Simulation summary

InAlP2 in P-4m2, Sr on In's site; DD-RSH-CAM (remark: this method missed its lab check); most positive stable charge 2 e; lowest stable charge state -1 e
hafnon (hafnium orthosilicate), aluminum–boron defect pair (Al_Si–B_Si), ground-state configuration in each charge state; DD-r²SCAN (remark: not checked against measurements); relaxation volume in charge state 0 3.1 Å3; dE_f/dε for biaxial strain in the (001) plane, tension positive, q = 0 -2 meV/%; minimum ∂E_form/∂ε over orientations, uniaxial tension along [100] with lateral relaxation, charge state 0 -62 meV/%; dE_f/dε for uniaxial stress ∥ [100] (ε > 0 in tension, q = 0, max. over orientations) 61 meV/%
Ti(CH3)Cl3* + H* → Ti(CH3)Cl2* + HCl* on TiN(100) (N/Ti termination); harmonic transition-state theory on r²SCAN+rVV10//rev-vdW-DF2 (remark: the same calculation in rev-vdW-DF2 missed its lab check on barriers; freeing the products takes more than this barrier; the path's real top is probably higher; only an estimate, as no saddle converged; a reactant or product has no intact minimum); log10(k_f/s⁻¹) at 200 °C, per site at unit coverages -11.1; log10(k_f/s⁻¹) at 300 °C, per site at unit coverages -6.4; log10(k_f/s⁻¹) at 400 °C, per site at unit coverages -3.1
clean InAs(111)B-2×2, reaction GaCl3(g) → GaCl2* + Cl* (dissociative adsorption) at two atoms of one trimer (bare As and bare As), 1.92 nm² cell; r²SCAN+rVV10; ΔE_ZPE of the intrinsic activation barrier (adsorbed state → TS) -0.02 eV; zero-point vibrational energy (ZPVE) correction to the TS energy, relative to the separated reactants -0.01 eV; ΔZPE_ads before reaction 0.02 eV; zero-point vibrational contribution to the energy of reaction, with the separated reactants as the zero of energy and the product as the final state 0.01 eV
P in place of Cu at the metastable CSL interface of Al-terminated θ-CuAl2 (001) and N-terminated TaN (0001) in the WC structure type, Γ = 1/1.08 atoms/nm², 3:15 interface supercell, twisted by 15°, TaN lattice strained 0.1% and -3.7%; RPBE (remark: the same calculation in r2SCAN missed its lab check; an idealized interface, with no sites tried inside the TaN; the clean interface may be only metastable; a lower structure may exist; the fracture surfaces are metastable; a lower, rearranged form isn't counted; may depend strongly on the coverage; the conductor would break within itself first); ΔW_sep per solute atom (Rice-Wang), solute on the CuAl2 fracture surface, negative for embrittlement -0.52 eV
H2O(a) → OH(a) + H(a) on Ru(0001) precovered with 0.6 p-cymene/nm², 1.59 nm² cell, cymene: p-cymene; rev-vdW-DF2 (remark: not checked against measurements); energy of reaction with all species adsorbed separately -0.47 eV
cubic yttria, zinc atom occupying an yttrium lattice site, 6-fold O-coordinated Y site, mean distance 2.28 Å, total magnetic moment 1 μB for q = 0 and 0 μB for q = -1; DFT (r2SCAN) (remark: the same atoms are lower as another defect; the host also self-traps holes; from an extrapolated curve; such barriers missed their lab check, and real ones can be far lower); hole capture barrier E_b (classical, CCD, initial charge state q = -1) 0.02 eV; Marcus barrier height for hole trapping at the defect with charge -1 0.03 eV
Sn(CH3)4 + HCOOH → Sn(HCOO)(CH3)3 + CH4 (gas-phase protonolysis); ωB97X-D3(BJ); reaction entropy ΔS_r (298 K, 1 bar) -13.6 J/(mol K); zero-point energy difference (products minus reactants) -2.3 kJ/mol
hexagonal La2O3 in P-3m1, Si on La's site next to interstitial H, charge +2, C1 but nearly Cs symmetry, local vibrational mode: the 2nd highest of 7; RPBE at r²SCAN's lattice (remark: its lab check passed, but had no case like this; may depend on the cell's size and k-points); wave number within the harmonic approximation 854 cm^-1
amorphous In-Ga-Zn oxide (In:Ga:Zn = 2:1:3), O atom (bonded to 2 Ga and 2 Zn; 3.06 Å from the defect) at interstitial H (charge -1; as H on metal; nearest metals Ga at 1.6 Å, In at 1.9 Å, Zn at 2.7 Å, Zn at 3.0 Å and Ga at 3.2 Å); DFT (r2SCAN) (remark: such values missed their lab check; a learned potential made the glass; usually not the lowest form at this charge); C_Q(¹⁷O) -2.70 MHz; electric-field-gradient (EFG) asymmetry η 0.84
amorphous In-Zn oxide (In:Zn = 1:2), O atom (bonded to 1 In and 3 Zn; 3.84 Å from the defect) at interstitial H (charge -1; as a hydroxyl; nearest metals Zn at 2.4 Å, In at 2.5 Å, Zn at 2.6 Å, In at 2.7 Å and Zn at 2.7 Å); LAK on r²SCAN geometries (remark: such values missed their lab check; a learned potential made the glass; it may ionize in a larger cell; metals trap two of the electrons, and in HSE06 such forms are almost never as stable as charge +1); C_Q(¹⁷O) -1.28 MHz
Zr diffusion along the Σ5(310)[001] STGB in fcc Cu; DFT (PBEsol) (remark: the same calculation in r2SCAN missed its lab check); activation energy for diffusion along [1-30] (including any defect formation energy) 2.33 eV
isolated AlN(0001) slab of 6 cation planes built from the P6_3mc wurtzite phase, 2×2 cell, with 1 × (F⁻ added on the positive face and H⁺ added on the negative face) per 33 Å² cell, faces named by its polarization as cut; r²SCAN+rVV10 (remark: not checked against measurements; the film left that phase as it relaxed, and what it became depends on the search); slab energy in excess of the bulk crystal and free HF at 0 K, divided by the total area of both surfaces 1.837 J/m²; E − E(bulk P63mc wurtzite + free HF) at 0 K 318.4 meV per cation
gas-phase ligand-exchange reaction ZrCl4 + Ga(CH3)3 → Zr(CH3)Cl3 + Ga(CH3)2Cl; collision-limit rate theory on CCSD(T)//ωB97X-D3(BJ) (remark: not checked against measurements; no saddle was found, and the real rate may be far lower); upper bound on log10 k_HPL at 100 °C (k in cm³/molecule/s) -14.2; upper bound on log10 k_HPL at 200 °C (k in cm³/molecule/s) -12.9; upper bound on log10 k_HPL at 300 °C (k in cm³/molecule/s) -12.0; upper bound on log10 k_HPL at 400 °C (k in cm³/molecule/s) -11.4
*HCOOH → *CHOH + *O on PF3*-precovered Rh(111), 3.0 PF3* nm⁻², 1.01 nm² surface supercell; harmonic transition-state theory on RPBE//rev-vdW-DF2 (remark: an adsorbed state may be short-lived; the barrier may be too high, as the path starts above the reactants' lowest state); log10 of the reverse rate constant in s⁻¹ at 300 °C, per site at unit coverages 6.0
ordered Hf0.5Zr0.5O2 in Pc, No. 7, silicon–silicon defect pair (Si_Hf–Si_Hf), polar orthorhombic phase, Hf and Zr in alternate (001) planes, charge -1, spin 1/2, about C1 symmetry, nucleus: O with 1 Si at 1.67 Å and 2 Zr at 2.19 to 2.38 Å, 2.38 Å from the atom with the most spin; hybrid DFT (HSE06) (remark: this charge is never the stable one); ¹⁷O Fermi contact term -1.22 MHz; anisotropic part b of the ¹⁷O hyperfine interaction (A∥ = a_iso + 2b) -3.23 MHz; eQV_zz/h at the ¹⁷O nucleus -3.65 MHz; EFG asymmetry (V_xx − V_yy)/V_zz 0.65; spin-up minus spin-down electron count in the atom's Voronoi cell 0.044 electrons; p-orbital spin population in the atom's PAW sphere 0.010 electrons
amorphous Ga-Zn-O with Ga:Zn = 2:1, O atom (bonded to 3 Ga; 3.03 Å from the defect) at an O vacancy holding one H (charge +1; as H on metal; the missing O was bonded to 2 Ga and 1 Zn; nearest metals Ga at 1.7 Å, Zn at 3.0 Å, Ga at 3.0 Å, Ga at 3.2 Å and Ga at 3.5 Å); LAK on r²SCAN geometries (remark: such values missed their lab check; a learned potential made the glass; includes a lasting rearrangement of the glass); C_Q(¹⁷O) 4.26 MHz
fluorinated monoclinic HfO2(-111) surface with 18.3 F atoms per nm², recoil ejection of HfF from the surface, kick 25° from the outward normal at a random open azimuth to the group HfF as a whole, which has 3 Hf-O and 4 Hf-F bonds to the surface and whose Hf lies 1.78 Å below the highest atom, 1.31 nm² cell at 0 K; DFT (r2SCAN) (remark: not checked against measurements); unrelaxed removal energy of neutral HfF (all atoms fixed) 20.27 eV
single In atom on free-standing 1L 1H-MoS2 with one S vacancy in the upper face at ε = +6% (biaxial tension); RPBE on r²SCAN+rVV10 geometries (remark: not checked against measurements; assumes that the spin changes freely); energy barrier for penetration through the sheet from above, measured from the landing site 3.56 eV; energy barrier for penetration through the sheet from below, measured from the landing site 3.42 eV
non-crystalline In–Ga–Zn oxide with [In]:[Ga]:[Zn] = 3:2:1, O atom (bonded to 3 In; 3.81 Å from the defect) at interstitial H (charge +1; as a hydroxyl; nearest metals Zn at 2.4 Å, Ga at 2.5 Å, Zn at 2.5 Å, In at 2.9 Å and In at 3.1 Å); LAK on r²SCAN geometries (remark: such values missed their lab check; a learned potential made the glass); C_Q(¹⁷O) 4.33 MHz
α-cristobalite SiO2(101) with 4.9 Q³ silanols/nm², Ga atom (in C4H10GaO3; bonded to O and C, and to 2 O of the surface) of the adsorbed product of the step O-GaEt2* + O3 → O-GaEt(OOOEt)* (earlier: GaEt3 binds at O-H and loses Et as C2H6), areal coverage of 0.61 per square nanometer; r²SCAN ΔSCF on r²SCAN+rVV10 geometries (remark: not checked against measurements; the product may have lower forms); Ga 2p3/2 core-level binding-energy shift relative to Ga bonded to 3 C in gaseous GaEt3 0.59 eV; initial-state part of the Ga 2p3/2 shift (relative to Ga bonded to 3 C in gaseous GaEt3) 0.80 eV; final-state (screening) part of the Ga 2p3/2 shift (relative to Ga bonded to 3 C in gaseous GaEt3) -0.21 eV
non-crystalline In–Ga–Zn oxide with [In]:[Ga]:[Zn] = 2:3:1, In atom (bonded to 6 O at 2.11 to 2.43 Å), pristine, quenched model 8; HSE06 on r²SCAN geometries (remark: such values missed their lab check, which had only other elements; a learned potential made the glass); ¹¹⁵In NQCC (C_Q) -198 MHz
Ga2O3 (amorphous), Ga atom (neighbours O at 1.81, 1.89, 1.89 and 1.89 Å; nearest metal Ga at 2.96 Å), pristine, quenched model 6; DFT (r2SCAN) (remark: not checked against measurements; a learned potential made the glass); initial-state chemical shift of the Ga 1s binding energy from its mean in the defect-free film -0.09 eV
the aqueous half-reaction [Co(C10H12N2O8)]⁻ + H2O + e⁻ ⇌ [Co(C10H12N2O8)(H2O)]²⁻, ligand, in any protonation state: ethylenediaminetetraacetate; PBE0-D3(BJ)/SMD//B3LYP-D4 with 12 explicit outer waters (remark: the method's mean absolute error on like measurements is 0.19 V); standard half-cell reduction potential versus SHE 0.74 V
h-BN in P63/mmc, Si on B's site next to Si on B's site, at the measured lattice, charge +1, spin 1/2, about C1 symmetry, nucleus: Si with 4 N at 1.65 to 1.93 Å, part of the defect, 2.81 Å from the atom with the most spin; r²SCAN on HSE06 geometries (remark: the isotropic part lacks core polarization); isotropic ²⁹Si hyperfine parameter A_iso 2.23 MHz; A_dip(²⁹Si) (A∥ = A_iso + 2A_dip) -0.80 MHz
alpha-aluminum oxide in R-3c, No. 167, zinc–zirconium defect pair (Zn_Al–Zr_Al), charge +1, spin 1/2, about C1 symmetry, nucleus: Al with 6 O at 1.82 to 2.00 Å, 1.86 Å from the atom with the most spin; r²SCAN on HSE06 geometries (remark: the isotropic part lacks core polarization); isotropic component of the aluminum-27 hyperfine interaction -22.3 MHz; axial part b of the aluminum-27 hyperfine interaction (A∥ = A_iso + 2b) 0.85 MHz
zinc-blende gallium(III) phosphide in F-43m, No. 216, ruthenium atom occupying a gallium lattice site, charge -1, spin 1, about C3v symmetry, nucleus: P with 4 Ga at 2.35 to 2.37 Å, 5.95 Å from the atom with the most spin, mean of 6 alike; DD-PBE0 on HSE06 geometries (remark: the ground state is unsure; the isotropic part lacks core polarization); isotropic hfcc a(³¹P) 39.0 MHz; ³¹P anisotropic hyperfine coupling constant b (A∥ = a + 2b) 3.70 MHz
ordered Mg0.125Zn0.875Se in F-43m, No. 216, lanthanum atom occupying a zinc lattice site, atomically ordered alloy, substitution at the 4b Wyckoff site, 4 neighbouring Se atoms, average site–Se distance 2.47 Å; hybrid DFT (HSE06) (remark: this method missed its lab check); most positive stable charge 1 e; lowest stable charge state 0.00 e
bare Pt(111), ordered monolayer of the phosphonic acid C12H27O3P (R-PO(OH)2 → RPO3* + H2, R = dodecyl); BEEF-vdW on rev-vdW-DF2 geometries (remark: this kind of calculation missed its lab check); surface coverage that minimizes the energy per molecule (out of 3.75, 4.28 and 5) 3.75 molecules/nm²
Al-for-Si substitution at a Si dangling bond whose Si is back-bonded to two C and one N, near the nitrided SiO2/4H-SiC(11-20) interface, depth 0.7 Å in 4H-SiC, interface 2; hybrid DFT (HSE06) (remark: one site in one model); net spin magnetic moment in charge state 0 0.00 Bohr magnetons; shortest interatomic distance from the Al atom to a bonded neighbour, N, charge state 0 1.821 Å; intrinsic atomic orbital charge, Al atom, q = 0 1.04 e
TiI4* → TiI3* + I* on Al3Ti(110), Al-terminated, 7.1 CH3 nm⁻² precoverage, 1.4 nm² surface supercell; rev-vdW-DF2 (remark: the layer has a lower arrangement that the search missed; the layer rearranges into a lower form than its reference; the search may have missed a lower arrangement of the layer; the layer is metastable); d_TS(Ti-I), breaking bond 3.78 Å; rigid-slab imaginary frequency at the first-order saddle point, given as a positive number 26 cm^-1; zero-point energy correction to the forward activation energy -0.01 eV
non-crystalline In–Ga–Zn oxide with [In]:[Ga]:[Zn] = 3:1:2, Zn atom (bonded to 5 O; 3.29 Å from the defect) at interstitial H (charge -1; as a hydroxyl; nearest metals In at 2.5 Å, In at 2.6 Å, Zn at 2.6 Å, Zn at 2.7 Å and Zn at 2.7 Å); DFT (r2SCAN) (remark: such values missed their lab check; a learned potential made the glass; metals trap two of the electrons, and in HSE06 such forms are almost never as stable as charge +1; includes a lasting rearrangement of the glass); ⁶⁷Zn NMR quadrupolar coupling parameter C_Q 24.0 MHz; electric-field-gradient (EFG) asymmetry η 0.44